Calculated properties

regular Hf-O bond near the interface of the (100) face of orthorhombic HfO2 on amorphous SiO2, 0.6 Å into the orthorhombic HfO2 from interface 1, total charge 0, reaction: Hf-O + H2O → Hf-OH + H-O by r2SCAN (remark: one path at one site in one model; a route with other bond changes is lower; not checked against measurements) -> apparent reaction barrier measured from the isolated neutral site and gaseous H2O 0.26 eV
Si (silicon) (Fd-3m, no. 227), La_i at the core of the undissociated screw dislocation, Burgers vector 1/2⟨110⟩, line along ⟨110⟩, core structure: glide set, reconstructed with a double period, one defect per 15.4 Å of line by HSE06 on r2SCAN geometries (remark: the same calculation in r2SCAN missed its lab check; the clean core has a lower form, which was corrected for) -> defect–dislocation binding energy at E_F = E_V + 0.22 eV, positive for attraction 3.41 eV, defect–dislocation binding energy at E_F = E_V + 0.95 eV, positive for attraction 3.37 eV
4H-SiC(000-1) surface with each topmost C atom terminated by one H atom, etch step (*Si)3CH + HF(g) + H2O(g) → (*Si)3CF + H2(g) + H2O(g) (HF replacing H, with H2O as the proton's relay), supercell cross-section 0.98 nm² by rev-vdW-DF2//r2SCAN+rVV10 (remark: not checked against measurements; on the hexagonally stacked one of this polytype's two terraces) -> co-adsorption energy of the two reactant molecules (negative if bound) -0.67 eV, reaction energy from separated reactants to separated products 1.25 eV
alpha-quartz silica (P3221, no. 154), As atom occupying a Si lattice site complexed with a C atom occupying an O lattice site, total magnetic moment 1 μB for q = +2 and 0 μB for q = +1 by HISS + one-dimensional multiphonon theory with HSE06 coupling (remark: it has rearranged away from the named sites; the same atoms are lower as another defect; the repulsion is overstated; such values missed their lab check badly, and real capture can be far faster) -> hole capture cross-section σ_p at 300 K via direct multiphonon emission, defect charge q = +1 before capture 4.4e-24 cm²
bare (110)-oriented RuAl surface, ordered monolayer of the thiol C11H24S (R-SH → RS* + ½ H2, R = undecyl), molecular coverage 3.19 nm⁻², 2 per periodic cell by rev-vdW-DF2 (remark: this kind of calculation missed its lab check; r2SCAN+rVV10's magnetism here may be an artefact) -> monolayer thickness (top atom of the uncoated surface to top atom of the molecules, excluding H) 10.6 Å
silicon-rich a-SiN:H ([H] = 13 at.%, cell composition Si52N56H16), one N2 molecule, at one cell's bottleneck, in a ring of 8 Si and 6 N atoms, centred 1.22 Å from the nearest atom of the undisturbed glass, closest contact N to H 2.03 Å, at the transition state by r2SCAN+rVV10 (remark: the glass is a bond-switching model; for the intact gas, which may also react with the glass) -> net charge of the molecule from Bader analysis -0.19 e, length of the intramolecular bond (r_intra) 1.118 Å, max. glass-atom displacement 1.63 Å, strain energy stored in the glass 1.26 eV
monoclinic hafnium oxide, Te atom occupying an O lattice site, charge +1, spin 1/2, on the O site with 3 Hf at a mean 2.08 Å, about C1 symmetry, nucleus: Te with 2 O at 2.43 to 2.63 Å and 4 Hf at 2.58 to 2.93 Å, part of the defect and with the most spin by PBEsol on HSE06 geometries (remark: this charge is never the stable one) -> ∫(ρ↑ − ρ↓) dV over the atom's Voronoi cell 0.417 electrons
decomposition of surface-bound NH3 to surface-bound NH2 and H on Mo(321) with 7.2 coadsorbed Cl atoms per nm², cell cross-section 1.11 nm^2 by harmonic transition-state theory on optB88-vdW//rev-vdW-DF2 (remark: the same calculation in rev-vdW-DF2 missed its lab check on clean surfaces' barriers; any barrier to entering the layer is left out) -> log10 of the probability of reaction per impinging gas molecule at 300 °C, provided the layer does not block it -1.7
CoSi2 (cobalt disilicide) (Fm-3m, no. 225), random distribution of interstitial carbon, 2.9 per 100 lattice sites, begun near sites of Co, with those atoms pushed between the sites instead by PBEsol -> minimum interatomic distance r_min for C-C pairs 3.23 Å, d_min(C–Co) 2.14 Å, d_min(C–Si) 1.86 Å, minimum interatomic distance r_min for Co-Co pairs 2.52 Å, d_min(Co–Si) 2.13 Å, minimum interatomic distance r_min for Si-Si pairs 2.36 Å
baddeleyite (zirconia), Cl atom occupying an O lattice site complexed with a F atom occupying an O lattice site, charge +1, spin 1/2, on the O site with 3 Zr at a mean 2.09 Å and the O site with 3 Zr at a mean 2.09 Å, about C1 symmetry, nucleus: Zr with 7 O at 2.05 to 2.28 Å, 3.18 Å from the atom with the most spin by DD-PBE0 on HSE06 geometries -> ∫(ρ↑ − ρ↓) dV over the atom's Voronoi cell 0.112 electrons
N on O's site with added H near the interface of amorphous SiO2 on amorphous InGaZnO4, 3.0 Å into the amorphous InGaZnO4 from interface 1 by HSE06 (remark: one site in one model; includes a wider rearrangement of the stack; its depth differs with its charge; the passivant doesn't stay bonded at the defect; not checked against measurements) -> binding energy E_b referenced to an isolated H atom, positive for a bound state, with the defect charge unchanged at +1 3.29 eV
aqueous cleavage of the Si-Si bond of SiHF-Si on an edge of a ten-atom cage cut from silicon and capped with H, as on a (100) face (a cluster model of silicon) by acid hydrolysis with H3O⁺, plus 3 explicit H2O, etchant conc. 1 M, proceeding associatively by B3LYP-D4/C-PCM (remark: this method missed its lab check; probably too high, as the hydronium must stay beside the bond) -> increase in Gibbs energy at 25 °C across the pair of points setting the barrier in ωB97M-V 166.4 kJ/mol
monoclinic HfO2(010) between W(110) electrodes, O atom (bonded to 1 Si at 1.86 Å and 3 W at 2.09 to 2.31 Å; bonded to the added Si; 1.4 Å outside the electrode's outer plane) at Si on Hf's site (2.8 Å into the monoclinic HfO2(010) from the electrode's outer plane) in a stack by r2SCAN ΔSCF (remark: atoms' shifts narrowly missed their lab check; one small model of the interface; includes a wider rearrangement of the stack; atoms move off their sites) -> XPS binding-energy shift of O 1s from the same atom's defect-free value 0.42 eV
a-In–Ga–Zn–O with cation ratio In:Ga:Zn = 2:3:1, Ga atom (with a share of the trapped electrons; neighbours O at 1.89, 1.91 and 2.01 Å; nearest metal Ga at 2.60 Å; 1.58 Å from the defect) at an O vacancy with one H 2.1 Å away (charge -1; as H on metal; the missing O was bonded to 1 In and 2 Ga; the metals nearest to the vacant site are Ga at 1.6 Å, Ga at 1.6 Å, In at 2.3 Å, Ga at 3.5 Å and Ga at 3.8 Å) by HSE06 ΔSCF on r2SCAN geometries (remark: not checked against measurements; a learned potential made the glass; metals trap two of the electrons, and in HSE06 such forms are almost never as stable as charge +1; without the cell's charged background, about 0.2 eV higher per unit of positive charge) -> Ga 2p core-level binding energy shift relative to the Ga average in the defect-free film 0.00 eV
Si-site Ni at the coincidence heterointerface of CoSi2(111) (Si termination) with Si3N4(0001) (β phase), lowest-energy site, one solute atom per 0.49 nm², 4:1 surface unit cell match, twist angle 0°, Si3N4 strain -1.2% and -1.2% by r2SCAN (remark: an idealized interface, with no sites tried inside the Si3N4) -> closest Ni-Si separation at the solute atom 2.28 Å, closest Ni-Co separation at the solute atom 2.33 Å, QTAIM charge of the Ni solute -0.12 e, Hirshfeld magnetic moment of the Ni solute 0.00 μ_B, Ni solute Voronoi volume 13.2 Å³
theta-alumina (C2/m, no. 12), N atom occupying an O lattice site complexed with a Si atom occupying an Al lattice site, charge +1, spin 1/2, on the Al site with 4 O at a mean 1.77 Å and the O site with 3 Al at a mean 1.79 Å, about C1 symmetry, nucleus: Si with 3 O at 1.64 to 1.67 Å and 1 N at 1.72 Å, part of the defect, 1.72 Å from the atom with the most spin by HSE06 (remark: the isotropic part lacks core polarization) -> smallest-magnitude principal value of the ²⁹Si hyperfine tensor 35.5 MHz, ²⁹Si A-tensor principal component of second-largest magnitude 36.5 MHz, silicon-29 hyperfine interaction along the principal axis of strongest coupling 37.7 MHz
Ti(CH3CH(CH3)O)4 adsorbed on Si-terminated C54-TiSi2(111) by r2SCAN+rVV10//rev-vdW-DF2 (remark: the same calculation in rev-vdW-DF2 missed its lab check on binding energies) -> harmonic Gibbs free energy of adsorption at 10 Pa and 200 °C -0.38 eV, harmonic Gibbs free energy of adsorption at 10 Pa and 300 °C -0.04 eV, harmonic Gibbs free energy of adsorption at 10 Pa and 400 °C 0.30 eV
boundary diffusion of In in hcp Ru along the (11-22)[1-100] symmetric tilt boundary by RPBE (remark: the same calculation in r2SCAN missed its lab check) -> Q = E_f + E_m along [1-100] (E_f = 0 if no defect must form) 3.81 eV, Q = E_f + E_m along [11-2-3] (E_f = 0 if no defect must form) 3.41 eV, change in diffusion activation energy from bulk to boundary (direction of lowest activation energy) -1.03 eV, activation enthalpy of s·δ·D_gb relative to volume diffusion, lowest-energy direction -1.59 eV
reaction H2* → 2 H* on H-precovered (14.9 nm⁻²), Al/Ni-terminated NiAl(110), cell cross-section 0.94 nm^2 by rev-vdW-DF2 (remark: DFT didn't follow the whole path) -> transition-state H–H bond length for the bond being broken 0.77 Å, ν‡ (magnitude of the imaginary frequency, fixed slab) 334 cm⁻¹, net Bader charge of the adsorbate at the transition state -0.02 e, E_ZPE(TS) − E_ZPE(IS) 0.04 eV
transition state of the gas-phase oxidative addition Rh(EtCp)(CO) + H2O → RhH(EtCp)(OH)(CO), via the spin-singlet route by ωB97X-D3(BJ) -> distance between the O and H atoms of the bond being broken 1.46 Å, Mayer bond order of the breaking O–H bond 0.31, forming Rh–O bond length 2.09 Å, MBO(Rh···O) for the bond being formed 0.54, forming Rh–H bond length 1.57 Å, MBO(Rh···H) for the bond being formed 0.64
C (Fd-3m), Ir on C's site, charge 0, spin 1/2, about C3v symmetry, nucleus: C with 4 C at 1.51 to 1.55 Å, 3.83 Å from the atom with the most spin, mean of 3 alike by r2SCAN on HSE06 geometries -> ∫(ρ↑ − ρ↓) dV over the atom's Voronoi cell 0.026 electrons
[Cu(C2H4NO2)3]⁻ in aqueous solution, distorted square pyramidal, doublet, ligand bound by 3 amine N and 2 carboxyl O; ligand, in any protonation state: glycinate by B3LYP-D4/C-PCM with no outer waters -> highest ν_harm 3553 cm⁻¹
amorphous oxide of Ga and Zn in the atomic ratio 1:5, Zn atom (bonded to 4 O; 3.31 Å from the defect) at an O vacancy (charge +2; the missing O was bonded to 1 Ga and 2 Zn; nearest metals Zn at 2.2 Å, Zn at 2.3 Å, Ga at 2.7 Å, Ga at 3.1 Å and Zn at 3.3 Å) by r2SCAN (remark: not checked against measurements; a learned potential made the glass; includes a lasting rearrangement of the glass; without the cell's charged background, about 0.2 eV higher per unit of positive charge; with the core hole its sign may differ) -> initial-state chemical shift of the Zn 1s binding energy from its mean in the defect-free film 0.32 eV, initial-state zinc 1s core-electron binding energy minus that of the same atom without the defect 0.03 eV
reactant complex of the gas-phase insertion MoH2(EtCp)2 + SiH2 → MoH(EtCp)2(SiH3), spin singlet by ωB97X-D3(BJ) -> entropy relative to the separated reactants at 298 K and 1 bar -165.5 J/(mol K), Hirshfeld group charge Q of the atoms originating from the first reactant 0.35 e
germanium-I, P substitutional complexed with a Si substitutional, at the measured lattice, charge +1, C3v symmetry, atom: the defect's P, with 1 Si and 3 Ge as neighbours by r2SCAN -> largest principal self-force constant with all other atoms frozen 11.1 eV/Å², middle eigenvalue of the on-site force-constant matrix with all other atoms held fixed 10.6 eV/Å², smallest eigenvalue of the on-site force-constant matrix with all other atoms held fixed 10.5 eV/Å²
B-Nb2O5 (C2/c), Pt on Nb's site by HSE06 -> shortest Pt–O separation, defect charge +2 1.91 Å, Pt displacement from the ideal lattice site, charge state +2 0.24 Å, shortest Pt–O separation, defect charge +1 1.80 Å, Pt displacement from the ideal lattice site, charge state +1 0.23 Å, shortest Pt–O separation, defect charge 0 1.90 Å, Pt displacement from the ideal lattice site, charge state 0 0.22 Å
clean GaAs(110) surface, reaction Zn(CH3)2(g) → ZnCH3* + CH3* (dissociative adsorption; ZnCH3 goes to the As atom and CH3 to the Ga atom) at two top atoms that face each other across a trough (bare Ga and bare As), periodic surface cell, 1.35 nm² by HSE06-D3(BJ)//r2SCAN+rVV10 (remark: r2SCAN+rVV10 missed its lab check on barriers) -> ΔE‡ (from the adsorbed state) 0.03 eV, energy of the transition state above the separated reactants -0.79 eV, activation energy of the reverse reaction 0.26 eV, energetic span δE, max(E_j − E_i) with state j after state i 0.03 eV
O on N's site with added H near the interface of Si3N4 on the polar faces of GaN, interface 2 (Si3N4 on N-polar GaN(000-1)), 6.0 Å into the GaN by HISS (remark: one site in one model; one charge is only metastable; the same calculation in HSE06 missed its lab check) -> energy of the +2/+1 transition level relative to the valence-band edge of GaN 4.51 eV
rutile SnO2 with 7.0 substitutions per nm² (2 F for one O) on its originally clean (110) facet, removal of one surface atom as SnF4(g), 1.29 nm^2 surface supercell by r2SCAN+rVV10 (remark: not checked against measurements; a rebuilt layer, which a real surface needn't reach; an upper bound; sensitive to the slab's thickness) -> removal energy at the easiest site found, with any ligands taken from the surface 2.36 eV
Si2N2O (Cmc21), vanadium (V, which isn't a vacancy) on Si's site, charge 0, spin 1/2, about C1 symmetry, nucleus: Si with 1 O at 1.62 Å and 3 N at 1.71 to 1.73 Å, 3.07 Å from the atom with the most spin by DD-PBE0 on HSE06 geometries -> ∫(ρ↑ − ρ↓) dV over the atom's Voronoi cell 0.003 electrons
Zn4SeS3 (P-43m, no. 215), Cu at an interstitial site, alloy with ordered site occupancies by DD-RSH-CAM (remark: a lower state may be missing; less sure for a partly filled d or f shell; a charge may not be stable; this method missed its lab check) -> charge-state transition level (+2/+1) referenced to the VBM 0.01 eV, charge-state transition level (+2/+1) under the CBM 3.70 eV
Cu (Fm-3m), cleavage through a sheet of Ta on Cu sites in the (100) plane, 3.92 Ta per nm² or 1 per 4 primitive cells of the plane, neutral cell, cut between atomic planes 1.79 Å apart, with Ta in the crystal before cleaving by r2SCAN -> net Bader charge of tantalum 1.12 e, minimum Ta-Cu distance 2.527 Å, sheet-normal dilatation 0.28 Å